| formula | symmetry | method | result |
|---|---|---|---|
| LaMg2ZnP3 | P63/mmc | HSE06 hybrid DFT | calculated VBM–CBM gap 1.13 eV |
| monoclinic Na₂CoGeO₄ | #7 | r²SCAN+U | E_f -1.84 eV atom⁻¹ |
| rhombohedral PdBr | #166 | r²SCAN+rVV10 | average volume per atom 21.9 Å³ per atom |
| Cr7OsN16 | Pm | r2SCAN meta-GGA | net magnetic moment μ 0.02 μ_B/atom |
| CsCl-type HfPd | - | r2SCAN meta-GGA | shear modulus G 29 GPa; elastic modulus (E) 81 GPa |
| hexagonal Sc₅Ge₃ | #193 | r2SCAN meta-GGA | bulk modulus B 91 GPa |
| YVO4 | I41/amd | r2SCAN meta-GGA | elongation of the equilibrium crystal shape 1.72; ECS flatness 1; largest {hkl} Wulff area fraction 65 %; surface energy weighted by Wulff facet area fractions 0.786 J m-2; E_form (5 nm NP) -3.201 eV atom⁻¹; equilibrium crystal shape (ECS) sphericity Ψ 0.84 |
| Bi12TiO20 | I23 | G0W0 from r²SCAN (with r²SCAN's spin-orbit coupling added) | calculated G0W0+SOC direct band gap 3.74 eV; calculated minimum direct gap minus fundamental gap from G0W0 with spin-orbit coupling 0.32 eV |